Calculations on the Nb-Ir-Co compound NbIrCo₂ in No. 123 (+0.8% biaxial strain in the (110) plane) with DFT (LDA) yield a DOS within ~0.2 eV of EF of 0.852 states/eV per atom, an average Fermi velocity of 3.186 10⁵ m/s, a strain energy of 2.823 meV/atom and a mean in-plane stress σ∥ (positive = tensile) of 4.626 GPa. Calculations on the Mg-Ru-Ga compound MgRuGa in No. 47 (+2.4% biaxial strain in the (100) plane, other dimensions held) with vdW-DF-C09 yield a DOS within ~0.2 eV of EF of 0.674 states/eV per atom, an average Fermi velocity of 4.120 10⁵ m/s, a strain energy of 13.63 meV/atom and a mean in-plane stress σ∥ (positive = tensile) of 4.566 GPa. Calculations on La₂AsO₂ in No. 139 with SevenNet-l3i5 (machine-learned potential) (remark: without LO-TO splitting) yield an ω_max(Γ) of 455 cm⁻¹. With MACE-MPA-0 (machine-learned potential), we obtain for Ti₃Mo₂WGe₂Si in No. 38 a bulk modulus K of 191 GPa. Calculations on the Sc-Ti-V-Ni compound Sc₄TiVNi₆ in No. 12 with DFT-PBEsol yield a DOS within ~0.4 eV of EF of 0.871 states/eV per atom. Calculations on Mg2SnZn2Te5 in Imm2 (on the lattice of Cd2SnZn2Te5) with DFT-r2SCAN yield a static relative permittivity of 11.4. Calculations on niobium gallium carbide MAX phase in No. 194 (+2.4% biaxial strain in the (11-20) plane) with DFT-r2SCAN yield a cell parameter a of 3.182 Å, a unit cell dimension c of 13.88 Å, a ρ of 7.457 g/cc, a mean NN distance of 2.359 Å, a smallest first-neighbour distance of niobium of 2.187 Å and a longest Nb–X distance (X = first-shell neighbor) of 2.224 Å. Experiment gives unstrained Nb2GaC (P63/mmc) a = 3.13, c = 13.56 Å and a density of 7.73 g/cm³ (theoretical density from lattice parameters). With DFT-PBEsol, we obtain for Zr₂BC in No. 38 a bulk modulus K of 198 GPa. Calculations on the Mg-Au-Sn compound MgAu₄Sn in No. 216 with DFT-r2SCAN (remark: without LO-TO splitting) yield an ω_max(Γ) of 217 cm⁻¹. Calculations on zinc oxide (-1% uniaxial strain along [1-100]) with DFT-PBEsol yield a calculated lowest direct bandgap of 0.683 eV. In experiments on unstrained ZnO (wurtzite, P63mc), the band gap is 3.37 eV (bulk). Calculations on In₂GaAlAs₄ (indium gallium aluminum arsenide) in No. 121 with DFT-PBEsol yield a lowest optical phonon frequency at Γ (imaginary shown as negative) of 61.77 cm⁻¹, an average lattice thermal conductivity at 300 K of 16.23 W/(m·K), an in-plane (⊥ c) lattice thermal conductivity at 300 K of 17.05 W/(m·K), a κL along the c axis at 300 K of 14.59 W/(m·K) and an average lattice thermal conductivity of the isotopically pure crystal at 300 K of 16.28 W/(m·K). Calculations on the La-Co-Al-Ga compound La₂Co₈AlGa in No. 71 with SevenNet-l3i5 (machine-learned potential) (remark: doubtful: it relaxed to a cell whose proportions differ from the given one's by over 8%) yield a VRH shear modulus G of 39.22 GPa, a polycrystalline Young's modulus (Hill) of 105.2 GPa, a maximum phonon frequency at Γ (simulation cell) of 320.0 cm⁻¹, an excess enthalpy over a mechanical mixture of Cmmm LaCo₄Al and Cmmm LaCo₄Ga of -0.093 meV/atom, a νH of 0.341 and an isotropic aggregate VP of 4.536 km/s. Calculations on NbCoRuSi2 in I-4m2 (on the lattice of NbCoNiSi2) with DFT-HSE06 (remark: doubtful: the cells may be in different spin or electronic states, so their differences needn't come from the stated change) yield a lowest optical phonon frequency at Γ (imaginary shown as negative) of 127.8 cm⁻¹. Calculations on Y₆ZnGeN₈ in No. 111 with DFT-PBEsol (remark: without LO-TO splitting) yield an ω_max(Γ) of 634 cm⁻¹. Calculations on Ca₄CdCuO₆ (calcium cadmium copper oxide) in No. 12 with AM05+U yield a CBM effective mass of 1.88 m_0. With DFT-PBEsol, we obtain for the Hf-Zn-Ga compound Hf₃Zn₂Ga in No. 123 a DOS within ~0.2 eV of EF of 0.690 states/eV per atom, a Drude ħω_p (rms average over x, y and z) of 4.173 eV, a free-carrier plasma energy in the ab plane of 4.590 eV, a Drude plasma energy ħω_p along the c axis of 3.178 eV, a ⟨ρλ⟩ (orientational average) of 12.54 10⁻¹⁶ Ω m² and a ρλ perpendicular to the c-axis of 10.09 10⁻¹⁶ Ω m².